DFT results

compound, system, theory, remark, result
clean copper (111) surface, "reaction Hf(NMe2)4 → C8H23HfN4* + H* (by C-H scission; Hf(NMe2)4 = tetrakis(dimethylamido)hafnium) at a full inhibitor layer of thiophene (bound by thiophene → C4H3S* + ½ H2; 4.7 per nm²), less one molecule per cell,, supercell area 1.48 nm², p_gas = 10 Pa", transition-state theory on r²SCAN+rVV10, not checked against measurements; with estimated vibrations, "Arrhenius parameter Ea for the rate constant from the adsorbed state at 250 °C 1.23 eV; log10(A / s⁻¹) for the reaction from the adsorbed state at 250 °C 9.9; log10 of the first-order rate constant for reaction of the adsorbed species, in s⁻¹, at 250 °C -2.0; log10 of the reactive sticking probability at 250 °C -13.8"
clean ruthenium (0001) surface, "reaction Hf(NMe2)4 → C8H23HfN4* + H* (by C-H scission; Hf(NMe2)4 = tetrakis(dimethylamido)hafnium) at a full inhibitor layer of acetic acid (bound by AcOH → C2H3O2* + ½ H2; 7.6 per nm²), supercell area 1.57 nm², p_gas = 10 Pa", transition-state theory on optB88-vdW//r²SCAN+rVV10, "not checked against measurements; a higher saddle may lie on the way; the inhibitors move aside, over an unknown barrier; with estimated vibrations", "Arrhenius parameter Ea for the rate constant from the adsorbed state at 250 °C 2.78 eV; log10 of the first-order rate constant for reaction of the adsorbed species, in s⁻¹, at 250 °C -18.1; log10 of the reactive sticking probability at 250 °C -30.8"
pristine (100) surface of TiN, "reaction Mo(MeCp)(CO)2(NO) → O* + C8H7MoNO2* (Mo(MeCp)(CO)2(NO) = dicarbonyl(methylcyclopentadienyl)(nitrosyl)molybdenum) at a full inhibitor layer of acetic acid (bound by AcOH → C2H3O2* + ½ H2; 5.6 per nm²), less one molecule per cell,, supercell area 1.78 nm², p_gas = 10 Pa", transition-state theory on rev-vdW-DF2//r²SCAN+rVV10, not checked against measurements; its electronic state is in doubt; with estimated vibrations, "Arrhenius parameter Ea for the rate constant from the adsorbed state at 250 °C 0.68 eV; log10 of the first-order rate constant for reaction of the adsorbed species, in s⁻¹, at 250 °C 6.6; lg(k_rev/s⁻¹), T = 250 °C -2.6"
a-SiO2 with an OH site density of 4.1 sites/nm², "reaction Ru(PhEt)(Et-chd) → Ru(PhEt)* + Et-chd (with further changes of bonds; Ru(PhEt)(Et-chd) = (1-ethyl-1,4-cyclohexadiene)(ethylbenzene)ruthenium), supercell area 1.45 nm², p_gas = 10 Pa", transition-state theory on ωB97M-V//r²SCAN+rVV10, r2SCAN+rVV10 missed its lab check on sticking probabilities; a higher saddle may lie on the way; a lower path may exist; one patch of a glass that a learned potential made; other bonds change too; the adsorbed and transition states count from slightly different forms of the surface; the products lie above the transition state; the slab has a lower form, "Arrhenius parameter Ea for the rate constant from the adsorbed state at 250 °C 1.63 eV; log10 of the first-order rate constant for reaction of the adsorbed species, in s⁻¹, at 250 °C -2.9"
"amorphous MoO3 with an OH density of 4.1 nm⁻², as a model of native Mo oxide", "reaction O-H* + Ru(EtCp)2 → O-Ru(EtCp)* + EtCpH (Ru(EtCp)2 = bis(ethylcyclopentadienyl)ruthenium), supercell area 1.46 nm², p_gas = 10 Pa", transition-state theory on rev-vdW-DF2//r²SCAN+rVV10, this method missed its lab check on sticking probabilities; an electron probably moves on adsorption; its electronic state is in doubt; one patch of a glass that a learned potential made; the adsorbed molecule is an ion, "Arrhenius parameter Ea for the rate constant from the adsorbed state at 250 °C 1.19 eV; log10 of the first-order rate constant for reaction of the adsorbed species, in s⁻¹, at 250 °C 0.2"
clean tungsten (110) surface, "reaction Ru(tmm)(CO)3 → Ru(tmm)(CO)2* + CO* (Ru(tmm)(CO)3 = tricarbonyl(trimethylenemethane)ruthenium) at a full inhibitor layer of acetic acid (bound by AcOH → C2H3O2* + ½ H2; 7.4 per nm²), less one molecule per cell,, supercell area 1.48 nm², p_gas = 10 Pa", transition-state theory on optB88-vdW//r²SCAN+rVV10, "not checked against measurements; a lower path may exist; an unconfirmed saddle; the inhibitors move aside, over an unknown barrier; with estimated vibrations", "Arrhenius parameter Ea for the rate constant from the adsorbed state at 250 °C 2.08 eV; log10 of the first-order rate constant for reaction of the adsorbed species, in s⁻¹, at 250 °C -9.6; lg(k_rev/s⁻¹), T = 250 °C -7.6; log10 of the reactive sticking probability at 250 °C -24.3"
a-HfO2 with an OH site density of 6.7 sites/nm², "reaction O-H* + HfCl4 → O-HfCl3* + HCl at a full inhibitor layer of aniline (bound by aniline + OH* → C6H6N* + H2O; 4.2 per nm²), less one molecule per cell,, supercell area 1.19 nm², p_gas = 10 Pa", transition-state theory on HSE06-D3(BJ)//r²SCAN+rVV10, "not checked against measurements; from a constrained structure, not a true saddle; one patch of a glass that a learned potential made; the top may be a constrained point on the way into the layer; with estimated vibrations", "Arrhenius parameter Ea for the rate constant from the adsorbed state at 250 °C 0.41 eV; log10 of the first-order rate constant for reaction of the adsorbed species, in s⁻¹, at 250 °C 9.5; log10 of the reactive sticking probability at 250 °C -0.8"
a-Si3N4 with 4.3 NH2/nm² and 4.3 NH/nm², "reaction Ru(dmbd)(CO)3 → RuC9H10O3(NH2)* (in which the surface's Si-N bond parts, with what it took from the surface in brackets; Ru(dmbd)(CO)3 = tricarbonyl(2,3-dimethylbutadiene)ruthenium) at a full inhibitor layer of acetic acid (bound by AcOH + NH2* → C2H3O2* + NH3; 4.3 per nm²), supercell area 1.16 nm², p_gas = 10 Pa", transition-state theory on r²SCAN+rVV10, not checked against measurements; its edge-sharing tetrahedra may be unusually reactive; one patch of a glass that a learned potential made; the slab has a lower form; with estimated vibrations, "Arrhenius parameter Ea for the rate constant from the adsorbed state at 250 °C 1.67 eV; log10(A / s⁻¹) for the reaction from the adsorbed state at 250 °C 11.0; log10 of the first-order rate constant for reaction of the adsorbed species, in s⁻¹, at 250 °C -5.0; lg(k_rev/s⁻¹), T = 250 °C -2.5; log10 of the reactive sticking probability at 250 °C -17.5"